When C6H6N2O2Te (#2) is calculated with PET-OMat-S+D3(BJ) (machine-learned potential) (remark: without LO-TO splitting), the top optical phonon is 3326 cm⁻¹. We ran PBEsol on Ba3SrGe2O6 (P-3m1) (+2% biaxial strain in the (10-10) plane) and found that its hole mass (harmonic mean over directions) is 0.946 m_e, its energy relative to the unstrained cell is 4.014 meV/atom and its mean in-plane stress, positive in tension is 1.878 GPa. We ran PBEsol on MnPd2Al4 (#166) (spins alternating (0001) planes) and found that its net moment is 0.0 μB per atom. When Zr3NbAl2C2 (P3m1) (-1% biaxial strain in the (0001) plane) is calculated with PBEsol, the density of states within about 0.2 eV of the Fermi level is 0.366 states/eV per atom, the energy relative to the unstrained cell is 2.912 meV/atom and the mean in-plane stress, positive in tension is -3.040 GPa. We ran PBEsol on Pt2VNiGe2 (#115) and found that its density of states within about 0.2 eV of the Fermi level is 0.982 states/eV per atom, its spin polarisation near the Fermi level is 18.58 % and its largest spin moment on one atom is 1.122 μB. We ran PBEsol on SrNbAsO2 (#123) and found that its energy of formation is -1.9 eV per atom. We ran LDA on PdRu6Sn4 (#156) (at 6 GPa) and found that its calculated band gap is 0.0 eV. When Ta6HfRu (#139) is calculated with r2SCAN, the density of states within about 0.2 eV of the Fermi level is 0.915 states/eV per atom. We ran HSE12s on FeCoPd4Si10 (#12) and found that its density of states within about 0.4 eV of the Fermi level is 0.297 states/eV per atom, its spin polarisation near the Fermi level is 13.21 % and its largest spin moment on one atom is 2.785 μB. When C3H5N9 (#2) (-2% biaxial strain in the (001) plane) is calculated with r2SCAN+D3(BJ), the mean electron mass is 2.30 electron masses. We ran HSE06 on Sc6LuGaO (#216) (remark: doubtful: it includes the strain energy of another functional's geometry) and found that its energy of formation is -0.7 eV per atom. When TiSb3P (#6) (+2% uniaxial strain along [010]) is calculated with HSE06, the volume is 24 Å³ per atom. When Ca2SiTe4 (#74) (Imma order with 46% unlike pairs) is calculated with LDA (remark: doubtful: it includes the strain energy of another functional's geometry), the energy of formation is -0.7 eV per atom. We ran HSE06+D3(BJ) on Mo3S5Se (#156) and found that its calculated band gap is 1.1 eV. We ran r2SCAN on BaSnZrTiO6 (#99) and found that its density is 5.816 g/cm³, its mean distance to the nearest neighbour is 2.079 Å, its lattice constant a is 3.981 Å, its lattice constant c is 8.846 Å and its mean distance from the Sn site to its 8 nearest neighbours is 2.654 Å. When TiCo (Pm-3m) (+1% biaxial strain in the (110) plane) is calculated with r2SCAN, the net moment is 0.4 μB per atom.